Calculated properties

With r²SCAN, we obtain for an O atom (bonded to 1 In, 1 Ga and 2 Zn; 3.23 Å from the defect) at interstitial H (charge +1; as a hydroxyl; nearest metals Ga at 2.4 Å, Zn at 2.5 Å, Zn at 2.7 Å, Zn at 2.8 Å and Ga at 2.9 Å) in amorphous InGaZnO4 (remark: not checked against measurements; a learned potential made the glass; includes a lasting rearrangement of the glass; without the cell's charged background, about 0.2 eV higher per unit of positive charge; with the core hole its sign may differ) an initial-state oxygen 1s core-electron binding energy minus its mean value in the film without defects of 0.26 eV and an initial-state contribution to the O 1s binding energy shift, referenced to the same atom with no defect present of 0.10 eV. Calculations on a Ga atom (neighbours O at 1.87, 1.94, 2.02 and 2.04 Å; H at 1.68 Å; nearest metal Ga at 3.02 Å; 1.68 Å from the defect) at an O vacancy holding one H (charge 0; as H on metal; the missing O was bonded to 3 Ga; nearest metals Ga at 1.5 Å, Ga at 1.8 Å, Ga at 2.1 Å, Ga at 3.2 Å and Ga at 3.7 Å) in non-crystalline Ga-Zn oxide of metal composition Ga:Zn = 5:1 with r²SCAN (remark: not checked against measurements; a learned potential made the glass; this method's Ga and In couplings were 30 to 70% too small in two measured radicals; the isotropic part lacks core polarization; this form is never the stable one in HSE06) yield an A$_{iso}$(⁶⁹Ga) of 422 MHz, a ⁶⁹Ga principal hyperfine coupling (smallest in magnitude) of 397 MHz, a ⁶⁹Ga hyperfine coupling A$_{yy}$ (intermediate-magnitude principal value) of 398 MHz and a ⁶⁹Ga HFC tensor principal value of greatest magnitude of 470 MHz. Calculations on a substitutional nitrogen impurity (N_O) in an amorphous oxide of In and Zn in the atomic ratio 1:5 (O site originally coordinated by three Zn at 2.02, 2.04 and 2.05 Å and one In at 2.30 Å) with HSE06 (remark: a learned potential made the glass; not checked against measurements, and a related check on crystals missed; one site in one model) yield a charge-state transition level (1+/1−) referenced to the VBM of 1.45 eV. Calculations on the second transition state in the aqueous cleavage of the Si-C bond of Si(OH)3-CH(SiH3)2 (a cluster model of SiC or SiCO) by OH⁻ (3 further explicit waters, etchant at 1 mol/L, associative path; at this point: Si-C breaks and H transfer) with ωB97M-V/SMD//B3LYP-D4 yield a Si–C(leaving group) Wiberg bond index of 0.21, a q$_{IAO}$(central Si) of 1.87 e and an IAO-derived partial atomic charge on the C being displaced of -1.37 e. With r2SCAN-D4//PBE0-D3(BJ), we obtain for the gas-phase reaction Ru(EtCp)(dmpd) + HF → Ru(EtCp)F + Hdmpd (dmpd: 2,4-dimethylpentadienyl) (remark: not checked against measurements; the saddle lies below the separated products; the barrier from the reactants' complex may be much higher) a ΔH‡ (298 K), one step, relative to separated reactants of 42.4 kJ/mol. Calculations on (Sc, Ta)-codoped t-HfO$_{2}$ (P42/nmc) with dopants on 6.25% and 6.25% of cation sites, respectively (zero external stress, random alloy modelled by one Hf$_{28}$Sc$_{2}$Ta$_{2}$O$_{64}$ SQS) with PBEsol (remark: not checked against measurements) yield a min(a$_{pc}$, b$_{pc}$, c$_{pc}$) of 5.042 Å, an intermediate-length cell edge in the pseudocubic setting of 5.045 Å and a largest of the three pseudocubic cell lengths of 5.167 Å. With ωB97M-V/SMD//B3LYP-D4 with 12 explicit outer waters, we obtain for [Hg(C$_{3}$H$_{4}$N$_{2}$)(H$_{2}$O)$_{5}$]²⁺ in aqueous solution (octahedral, singlet, ligand bound by 1 ring N, protonated at ring N; ligand, in any protonation state: imidazole) a total IAO charge of the explicit outer hydration shell of 0.54 e. With binary-encounter-Bethe (BEB) theory on Hartree-Fock orbitals with an ωB97M-V threshold, we obtain for gaseous MoCp2(OMe)2 (name: bis(cyclopentadienyl)dimethoxomolybdenum) (remark: not checked against measurements; Hartree-Fock's electronic state may differ from DFT's) a peak electron-impact TICS of 35.6 Å² and an electron kinetic energy at the ionisation cross-section peak (E$_{peak}$) of 77 eV. With r2SCAN+rVV10, we obtain for a Hf atom (bonded to 4 F, and to 2 O of the surface) of intact adsorbed HfF4 on a-SiO$_{2}$ (4.1 Si-CH$_{3}$/nm²) (adsorbate coverage of 0.69 per nm²) (remark: one small patch, and a learned potential made the glass) a shortest Hf–F bond of 1.90 Å, a longest Hf-F bond distance of 1.94 Å, a shortest Hf–O_surf bond distance of 2.40 Å, a d$_{max}$(Hf–O) to the surface of 2.44 Å and a height z (z = 0 at the top heavy atom of the adsorbate-free surface) of -0.1 Å. With r²SCAN, we obtain for an In atom (bonded to 7 O; to 6 O without the defect; 2.75 Å from the defect) at interstitial H (charge +1; as a hydroxyl; nearest metals In at 2.5 Å, In at 2.7 Å, In at 2.7 Å, In at 2.7 Å and Zn at 2.7 Å) in amorphous In-Ga-Zn oxide (In:Ga:Zn = 2:2:1) (remark: not checked against measurements; a learned potential made the glass; includes a lasting rearrangement of the glass; without the cell's charged background, about 0.2 eV higher per unit of positive charge; with the core hole its sign may differ) an initial-state indium 1s core-electron binding energy minus its mean value in the film without defects of -0.06 eV and an initial-state contribution to the In 1s binding energy shift, referenced to the same atom with no defect present of 0.17 eV. Calculations on the etch step (*Ge)(*GeH)(*Si)SiH + HF(g) + H2O(g) → (*Ge)(*GeH)(*Si)SiF + H2(g) + H2O(g) (HF replacing H, with H2O as the proton's relay) on Si$_{0.5}$Ge$_{0.5}$(100)-(2×1) with its dimer atoms each bearing one H (site with one Si atom initially bonded to one H (1.49 Å), one Si (2.36 Å) and two Ge (2.40, 2.45 Å), 1.22 nm² surface cell) with r2SCAN+rVV10 (remark: one random arrangement of the alloy) yield a lower-bound estimate of the imaginary harmonic frequency at the transition state of 268 cm^-1. With r2SCAN with HSE06 band edges, we obtain for Ca-site W (W$_{Ca}$) in cubic CaF$_{2}$ (growth conditions chosen to minimise the dopant's formation energy, chemical potentials of 0 eV (W) and -5.96 eV (Ca) referenced to the elements) (remark: an unsure finite-size correction; not checked against measurements) a formation energy at the VBM for charge state +4 of -13.16 eV and a formation energy at the VBM for charge state +3 of -11.61 eV. Calculations on the reaction Hf(THF)* + 4 Cl* → Hf vacancy + HfCl4(THF)(g) at a top Hf atom (originally bonded to 4 O and 3 Cl) on Cl-covered monoclinic HfO$_{2}$(-111), 9.2 Cl atoms/nm² (cell area 1.31 nm²) with ωB97M-V//r2SCAN+rVV10 (remark: not checked against measurements; includes the strain of a crowded layer; may include a rearrangement of the surface) yield an energy to desorb the etch product of 2.10 eV. With harmonic transition-state theory on r2SCAN+rVV10//rev-vdW-DF2, we obtain for the transfer of an N,N'-diisopropylacetamidinato ligand from Al(iPr-amd)(C$_{2}$H$_{5}$)* to the Al/Co-terminated CoAl(110) surface, leaving Al(C$_{2}$H$_{5}$)* (iPr-amd: N,N'-diisopropylacetamidinate) (remark: the same calculation in rev-vdW-DF2 missed its lab check on barriers; the slab's lower magnetic state isn't used) a log10(k$_{1}$/s⁻¹), forward step, T = 200 °C of 8.3, a log10(k$_{1}$/s⁻¹), forward step, T = 300 °C of 8.7, a log10(k$_{1}$/s⁻¹), forward step, T = 400 °C of 9.1 and a log10 of the backward rate constant in site⁻¹ s⁻¹ at 300 °C and unit coverages of 7.0. With ωB97M-V/C-PCM//B3LYP-D4, we obtain for the aqueous cleavage of the Si-Si bond of SiH(OSiH3)(SiH3)-SiH3 (a cluster model of silicon's native oxide) by water (pure water, 3 explicit water molecules added, via the associative pathway) (remark: this method missed its lab check; the change with temperature is unreliable) a decadic logarithm of the Eyring–Polanyi rate per bond in s⁻¹ at 80 °C in neat water of -6.0 and a decadic logarithm of the Eyring–Polanyi rate per bond in s⁻¹ at 160 °C in neat water of -4.0. With r2SCAN+rVV10, we obtain for Si(111), with one Cl on each top Si atom, after adsorbing 1.7 Cl per nm² (1.15 nm² cell) (remark: a rebuilt layer, which a real surface needn't reach) a mean QTAIM (Bader) atomic charge of added Cl bonded to 1 Si of -0.79 e and a mean Cl-Si bond distance for added Cl coordinated to 1 Si of 2.064 Å.